crystal; space group; system; functional; remark; result
a vacancy of Al at the 180° domain wall on (21-30) in wurtzite AlN; -; an IDB* with a kink every 2½ cells, whose step moves those kinks, charge -3, one defect per 123 Å² of wall; r2SCAN on r2SCAN+rVV10 geometries; "not checked against measurements; uncorrected for its images' field, which can attract the wall"; absolute value of the defect energy difference between the two domains 0.000 eV
gaseous Pt(CO)2(py); -; name: dicarbonyl(pyridine)platinum; ωB97M-V//ωB97X-D3(BJ); -; "Pt 5d component of the MO emptied upon vertical ionization 56 %; C 2p component of the MO emptied upon vertical ionization 16 %; C 2s component of the MO emptied upon vertical ionization 14 %; O 2p component of the MO emptied upon vertical ionization 9 %; residual weight of the vertically ionized orbital after projecting out the occupied free-atom shells 5 %; root-mean-square orbital radius r_rms of the electron removed by vertical ionization 1.8 Å"
single Y impurity atom in glassy SiO2 with 1 OH group to 6 Si; -; charge +1, mean over cells' lowest sites; r2SCAN; the glass is a bond-switching model; "atoms-in-molecules (AIM) charge on Y 2.29 e; total magnetisation 0.0 Bohr magnetons"
clean m-HfO2(-111); -; "Cl atom (in Cl3Si; bonded to Si, and to Hf of the surface) of the adsorbed product of the step SiCl4 → SiCl3* + Cl*, coverage 0.76 per nm²"; r2SCAN on r2SCAN+rVV10 geometries; the product may have lower forms; "initial-state Bader charge of Cl (no core hole) -0.74 e; Bader atomic charge q(Cl) in the core-hole final state, hole charge counted 0.00 e; extra electrons in the adsorbate's Bader volumes with the core hole relative to the ground state (overestimate of charge transfer) 0.16"
the reaction Ir(CH2CHCH2)(CO)3* + O* → Ir(CH2CCH2)(CO)3* + OH* on Ir(211) precovered with 7.7 O per nm²; -; 1.82 nm² cell; harmonic transition-state theory on rev-vdW-DF2; "this method missed its lab check on clean surfaces' barriers; an adsorbed state may be short-lived; it may split as it lands; the barrier may be too high, as the path starts above the reactants' lowest state; may be too fast, as any rise to the separated fragments isn't counted"; "log10 k_fwd (s⁻¹ per site, unit coverages) at 200 °C -5.8; log10 k_fwd (s⁻¹ per site, unit coverages) at 300 °C -2.6; log10 k_fwd (s⁻¹ per site, unit coverages) at 400 °C -0.4"
amorphous oxide of Ga and Zn in the atomic ratio 1:1; -; "Zn atom (bonded to 4 O; 3.93 Å from the defect) at an O vacancy holding one H (charge -1; as H on metal; the missing O was bonded to 2 Ga and 1 Zn; nearest metals Zn at 1.7 Å, Ga at 1.7 Å, Ga at 2.1 Å, Zn at 3.4 Å and Ga at 3.5 Å)"; r2SCAN; "such values missed their lab check; a learned potential made the glass; metals trap two of the electrons"; "⁶⁷Zn quadrupolar coupling constant C_Q -12.2 MHz; electric-field-gradient (EFG) asymmetry η 0.76"
adsorbed Co(CO)3(NO) splitting into adsorbed Co(CO)3 and adsorbed NO on the Si-terminated (111) facet of CoSi2, precovered with 5.4 CH3 nm⁻²; -; 1.12 nm² cell; optB88-vdW//rev-vdW-DF2; "the same calculation in rev-vdW-DF2 missed its lab check on clean surfaces' barriers; the surface itself rearranges"; activation barrier relative to the adsorbed reactant 0.41 eV
lone Hf ad-atom on Al(111); -; -; PBEsol; the same calculation in r2SCAN+rVV10 missed its lab check on barriers; surface migration energy by the hopping mechanism, easiest direction 0.099 eV
product complex of the gas-phase abstraction Ni(tmeda)Cl2 + NH2 → Ni(CH3N(CH2)CH2CH2N(CH3)CH3)Cl2 + NH3; -; "doublet; tmeda: tetramethylethylenediamine"; ωB97X-D3(BJ); spin-contaminated; "length of the C–H bond that is cleaved in the reaction 3.22 Å; C-H Mayer bond order (bond broken by the reaction) 0.00; N-H internuclear distance for the bond formed in going from reactants to products 1.01 Å; Mayer bond order of the N–H bond formed in the reaction 0.96"
amorphous In-Ga-Zn oxide (In:Ga:Zn = 5:1:6); -; "O atom (neighbours Zn at 1.91 Å (which has 4 O), Zn at 2.06 Å (4 O), Zn at 2.07 Å (4 O), In at 2.14 Å (2 O); 3.1 Å from the defect) at an O vacancy holding one H (charge 0; as H on metal; the missing O was bonded to 2 In and 2 Zn; nearest metals In at 1.6 Å, In at 2.1 Å, Zn at 2.3 Å, Zn at 3.1 Å and Zn at 3.5 Å)"; LAK on r2SCAN geometries; "not checked against measurements; a learned potential made the glass; it may ionize in a larger cell; this form is never the stable one in HSE06"; "¹⁷O isotropic hfcc -48.6 MHz; smallest-magnitude principal component of the oxygen-17 hyperfine interaction -38.2 MHz; principal ¹⁷O HFCC (middle in magnitude) -38.4 MHz; largest-magnitude principal value of the ¹⁷O hyperfine tensor -69.2 MHz"
atomic S adsorbate on the Nb(110) slab; -; 1.6 S atoms/nm², most stable site; rev-vdW-DF2; this method missed its lab check on pure metals; binding energy of S on the surface with respect to gaseous H2S − H2 (negative when exothermic) -3.36 eV
reaction Rh(cod)(Cp)* → Rh(cyclo[CH2CH2CHCHCH2CHCHCH])(Cp)* + H* on Rh(211) precovered with 1.1 (Cp) per nm²; -; 1.78 nm² cell, cod: 1,5-cyclooctadiene; r2SCAN+rVV10//rev-vdW-DF2; "the same calculation in rev-vdW-DF2 missed its lab check on clean surfaces' barriers; the slab's lower magnetic state isn't used"; "energy of the activated complex relative to the reactant in the gas phase -2.64 eV; ΔE_a,app (covered − clean), with gas-phase reference states 0.68 eV"
adsorbate-free amorphous InGaZnO4; -; "band of the umbrella of CH3 bonded to two Zn (mixed with the umbrella of CH3 bonded to Ga; one mode per cell) at the reacting site after the step AlMe2* → AlMe* + Me* (earlier: AlMe3 monomer dissociates at its bond to Me), 1.2 nm² cell"; rev-vdW-DF2; "such values missed their lab check in r2SCAN+rVV10; one small patch, and a learned potential made the glass; the product may have lower forms"; ω_harm 1190 cm-1
amorphous phase of In-Ga-Zn-O with 3:1:2 cation stoichiometry; -; "In atom (bonded to 6 O; 3.26 Å from the defect) at an O vacancy holding one H (charge -1; as H on metal; the missing O was bonded to 1 In, 1 Ga and 2 Zn; nearest metals Ga at 2.0 Å, Zn at 2.1 Å, Zn at 2.1 Å, In at 2.5 Å and Ga at 3.3 Å)"; r2SCAN; "such values missed their lab check, which had only other elements; a learned potential made the glass; it may ionize in a larger cell; metals trap two of the electrons, and in HSE06 such forms are almost never as stable as charge +1"; "¹¹⁵In quadrupolar coupling constant C_Q -183 MHz; electric-field-gradient (EFG) asymmetry η 0.85"
N2 as a molecular interstitial in an amorphous oxide with cation composition Ga:Zn = 2:1; -; mean over sites beside voids; HISS; "a learned potential made the glass; not checked against measurements; a lower hop is often missed; one hop doesn't show how mobile it is"; minimum energy barrier for one N2 hop to another site at charge 0 1.44 eV
Ta(CH2)(CH3)* dissociation into Ta(CH3)* + CH2* on the nitrogen-terminated (10-11) surface of ε-TaN; -; -; harmonic transition-state theory on RPBE//rev-vdW-DF2; -; "base-10 logarithm of the forward reaction rate constant in s⁻¹ at 200 °C 9.5; base-10 logarithm of the forward reaction rate constant in s⁻¹ at 300 °C 10.4; base-10 logarithm of the forward reaction rate constant in s⁻¹ at 400 °C 10.9; log10 of the backward rate constant in site⁻¹ s⁻¹ at 300 °C and unit coverages 8.2"
Zn cluster (n = 3) deposited on α-cristobalite SiO2(101) with 4.9 Q³ (single) silanols per nm²; -; lowest form found, unreacted with the surface; r2SCAN+rVV10; this method missed its lab check; "island binding energy per atom with respect to well-separated adatoms (> 0 if bound) 0.16 eV; ΔE for detaching one adatom to infinite separation on the surface 0.34 eV; excess energy per atom relative to the bulk metal 1.37 eV; average binding energy per atom of the supported cluster, free-atom reference (positive = bound) 0.32 eV"
Pca2₁ Hf0.75Zr0.25O2 with 12.5% Sc on cation sites, compensated by vacancies on 3.12% of O sites; -; stress-free, one quasi-random Hf21Zr7Sc4O62 cell, single domain, axis 1 the long one and 3 along the polarization as counted from fluorite; r2SCAN; not checked against measurements; "d31 piezoelectric coefficient 0.4 pm/V; d32 piezoelectric coefficient -3.4 pm/V; d15 piezoelectric coefficient 0.4 pm/V; d24 piezoelectric coefficient 9.6 pm/V"
ruthenium aluminide (RuAl); Pm-3m; free-standing 1.83 nm diameter [110] nanowire, 84 atoms per repeat, as Al42Ru42; RPBE on rescaled r2SCAN geometries; functionals differ widely on its moments; density of states at the Fermi level 0.890 states/(eV atom)
clean α-Al2O3(1-102); -; "surface Al atom (bonded to 5 O, and to Cl of the adsorbate; level with the adsorbate-free surface's top heavy atom) beside reacted SiMe3Cl (split into C3H9Si (on O) and Cl (on Al)), coverage 0.82 per nm²"; r2SCAN ΔSCF on r2SCAN+rVV10 geometries; "its lab check passed, but had no case like this; other products may be lower"; "binding energy offset of the aluminum 2p3/2 photoemission peak from the substrate's own peak -0.06 eV; initial-state Al 2p3/2 chemical shift referenced to the substrate signal -0.13 eV; final-state relaxation term in BE(Al 2p3/2) − BE(substrate Al 2p3/2) 0.07 eV"
solid Ru(C17H29)(CO)2H (C17H29 has SMILES CC(C)c1c[c-](C(C)C)c(C(C)C)c1C(C)C); -; molecular crystal, space group C2/c, 4 formula units per primitive cell, an ordered model of a disordered crystal; r2SCAN-D4//rev-vdW-DF2; the same calculation in rev-vdW-DF2 missed its lab check on differences between like compounds; "sublimation energy at 0 K without ZPE 104.6 kJ/mol; molar sublimation enthalpy Δ_subH_m(298 K) 100.1 kJ/mol; D4 term of the sublimation energy excluding zero-point and thermal effects 71.3 kJ/mol"
4H-SiC; P63mc; H on C's site, 4H polytype, quasi-cubic (k) C site, charge -1, H relaxed off the site; r2SCAN; rough, as a distortion around the defect is nearly unstable; "H self-force constant along the softest principal axis 2.7 eV/Å²; on-site force constant of H along the intermediate principal axis 2.9 eV/Å²; on-site spring constant k_max of hydrogen in the direction of greatest stiffness 12.8 eV/Å²"
nickel disilicide (NiSi2); Fm-3m; randomly placed Co atoms on Ni sites, 12.1 per 100 lattice sites, or 36% of the Ni sites; PBEsol; -; "crystallographic density D_x 5.01 g/cc; volumetric strain with respect to the ideal crystal with an equal number of sites (error bar of at least 0.5 percentage points) -2.8 %"
thermal ALD of Ru on Ru(10-11) from Ru(EtCp)2, then O3; -; doses: 10 Pa for 2 s then 100 Pa for 10 s, with 5 s purges; a mean-field microkinetic model on rev-vdW-DF2 (worse than guessing on published processes); "this model missed its lab check; the model has no sink for the precursor's carbon, so any that stays limits growth; saturation is unsure, as dense layers rebuild the surface; rests on which adsorbates are assumed to crowd each other; the precursor may go on decomposing, so the real window may end far lower; the film may be impure"; T_min of the ALD window (scan range 50–400 °C) 200 °C
amorphous phase of In-Ga-Zn-O with 1:4:1 cation stoichiometry; -; "O atom (of a hydroxyl; neighbours Ga at 2.06 Å (which has 5 O), In at 2.12 Å (5 O); H at 0.993 Å; 0.99 Å from the defect) at interstitial H (charge -1; as a hydroxyl; nearest metals Ga at 2.4 Å, In at 2.4 Å, Ga at 2.5 Å, Zn at 2.6 Å and Ga at 2.7 Å)"; r2SCAN; "not checked against measurements; a learned potential made the glass; metals trap two of the electrons, and in HSE06 such forms are almost never as stable as charge +1; without the cell's charged background, about 0.2 eV higher per unit of positive charge; with the core hole its sign may differ"; "O 1s binding energy shift in the initial-state approximation, relative to the O mean in the pristine film 0.12 eV; defect-induced initial-state shift in the O 1s binding energy of the same atom 0.61 eV"
gas-phase dissociation W(CO)5(py) → W(CO)4(py) + CO; -; py: pyridine; PBE0-D3(BJ)//ωB97X-D3(BJ); not checked against measurements; bond dissociation energy at 0 K 1.90 eV
bixbyite lanthanum oxide; -; Si at the O position (Si_O); DD-RSH-CAM; "r2SCAN misplaces the host's 4f levels; an unsure finite-size correction; the host's gap may be too wide"; "(6+/5+) CTL above the VBM 3.26 eV; (6+/5+) CTL below the CBM 2.96 eV"
In interstitial in a-Zr2Al2O7; -; charge 0, mean over cells' lowest sites; PBEsol on r2SCAN geometries; "not checked against measurements; a learned potential made the glass; charge or spin leaves the guest in some cells"; "heat of solution relative to bulk In 2.42 eV; solution energy relative to a free indium atom -0.30 eV"
Pd in place of one Ti atom 4.5 Å below the Ti(0001) surface; -; -; BEEF-vdW on rescaled rev-vdW-DF2 geometries; "the same calculation in rev-vdW-DF2 missed its lab check on pure metals; magnetic, but relaxed without spin"; Pd_Ti defect formation energy with chemical potentials from solid Pd and solid Ti -0.85 eV
bare (100) facet of MgO; -; reaction MgCl2(PEt3)* + 2 H* (on O) → Mg vacancy holding 2 H + MgCl2(PEt3)(g) at a top Mg atom (originally bonded to 5 O), 1.41 nm² cell; RPBE//r2SCAN+rVV10; "not checked against measurements; a state may be metastable"; etch product desorption energy 0.89 eV
clean Mo(110) single-crystal surface; -; ordered monolayer of the carboxylic acid C12H22O2 (R-COOH → RCOO* + ½ H2, R = undec-10-enyl), 4.77 molecules per nm², 1 per cell; BEEF-vdW on rev-vdW-DF2 geometries; "this kind of calculation missed its lab check; such changes were mostly too negative; a carboxylate has bent over, and binds through its carbon too"; work function change upon coating -0.35 eV
the reaction Co(CO)3(NO)* → Co(CO)2(NO)* + CO* on Co/Si-terminated CoSi(100) precovered with 3.4 CO per nm²; -; 1.17 nm² cell; rev-vdW-DF2; "this method missed its lab check on clean surfaces' barriers; an adsorbed state may be short-lived; it may split as it lands; no saddle, as the path falls straight to the products; further bonds break past the saddle"; E_max(proposed path) − E(adsorbed reactant) 0.09 eV